DFT results

compound	symmetry	system	theory	remark	result
Zr7TaC8	Fm-3m	-	r2SCAN	-	formation enthalpy -1.0 eV atom⁻¹
La₂BiCuS₅	No. 62	-	r2SCAN	-	formation enthalpy -1.6 eV atom⁻¹
Fe5Ir3	Cmmm	(112) surface	r2SCAN	-	work function 4.5 eV
Ga₂₆SnN₂₇	No. 225	-	r²SCANh	-	mass per unit volume 7.50 g/cm3; energy relative to the most stable decomposition products 496 meV atom⁻¹
Hf₃Co₈Ga	No. 160	-	r2SCAN	-	maximum local magnetic moment 1.48 Bohr magnetons; saturation magnetization 0.68 T; unsigned degree of spin polarisation at EF 57 %; energy by which FM order is favored over the best competing order 45 meV per magnetic atom
cubic BAs	F-43m	-	r²SCAN+rVV10	-	formation enthalpy -0.1 eV atom⁻¹
La₁₆Bi₁₅AlO₄₈	No. 146	-	B3LYP	-	magnetic moment 0.0 Bohr magnetons per atom
As₄Te₃Se₃(100) surface	No. 8	-	band alignment in G0W0 (on r²SCAN's bands)	from the mean of two unlike faces	E_vac − E_VBM at the G0W0 level 5.25 eV; EA (G0W0, most stable surface) 4.71 eV
CsK3	P63/mmc	-	r²SCAN+rVV10	-	mass per unit volume 1.22 g/cm3; cohesive energy 0.88 eV atom⁻¹; density of states at the Fermi level 0.74 per eV per atom
MgHgSe₂	No. 31	v_{Mg}×, Mg-rich	r²SCAN+rVV10	-	formation enthalpy 4.6 eV
MgV₂Ru₃(11-20) surface	No. 164	-	r2SCAN	-	surface energy per unit area 2.5 J/m²
Zn₂BeO₃	No. 36	-	r2SCAN	-	magnetic moment 0.0 Bohr magnetons per atom
Hf₁₁N₁₂	No. 2	dilute O solute	r2SCAN	-	solution energy of O on the N site -3.42 eV; E_sol(O_N) at the solubility limit 1.30 eV; misfit volume of substitutional oxygen on the nitrogen sublattice 0.0 Å^3
BaZn₂O₃	No. 71	Clᵢ	the study of a defect (r²SCAN, against HSE06's band edges)	-	mid-gap defect formation energy in the most favourable chemical-potential limit 5.35 eV
barium indium niobate (Ba₂InNbO₆)	No. 225	-	the study of doping limits (r²SCAN, against HSE06's band edges)	-	n-type dopability limit below the conduction-band minimum (CBM) 1.21 eV; p-type pinning level E_pin − E_VBM 1.09 eV; lower of the two doping limits, each measured into the gap from its band edge 1.09 eV
CuCd₂GaTe₄	No. 121	-	DD-r²SCANH with spin-orbit coupling	-	calculated bandgap 1.1 eV
GdAl₄(100) surface	No. 74	-	r2SCAN	-	surface energy per unit area 1.2 J/m²
Y₃Si₆N₁₁	No. 100	-	r²SCAN+rVV10	-	B0 152 GPa
La₂Co₂Ge₂C	No. 12	-	r2SCAN	-	shear modulus 48 GPa; modulus of elasticity 123 GPa
wolframite-type MnMoO4	P2/c	-	r²SCAN+U	-	shear modulus 40 GPa; modulus of elasticity 109 GPa
YZr3N4	Cmmm	(010) surface	r2SCAN	-	surface energy per unit area 1.5 J/m²
YRu₂O₆	No. 162	-	r2SCAN	-	magnetic moment 0.0 Bohr magnetons per atom
CaNi₂O₃(O₂)	No. 59	-	r2SCAN	-	mass per unit volume 3.87 g/cm3; energy relative to the most stable decomposition products 161 meV atom⁻¹; cohesive energy 4.59 eV atom⁻¹
SrIr	No. 63	-	r2SCAN	-	magnetic moment 0.0 Bohr magnetons per atom